First-principles data

1. ScVSi [P4/nmm]: DFT-r2SCAN plasma energy 3.39 eV, root-mean-square Fermi velocity 3.85 ×10⁵ m/s, λ × ρ$_0$ 17.3 ×10⁻¹⁶ Ω m², smallest principal plasma frequency 2.56 eV, maximum Drude plasma frequency 3.73 eV, resistivity–mean free path product along the best axis 14.6 ×10⁻¹⁶ Ω m²
2. NbMnRuIr [F$\bar{4}$3m]: DFT-r2SCAN plasma energy 3.19 eV, root-mean-square Fermi velocity 6.30 ×10⁵ m/s, λ × ρ$_0$ 32.1 ×10⁻¹⁶ Ω m², transport spin polarisation -7 %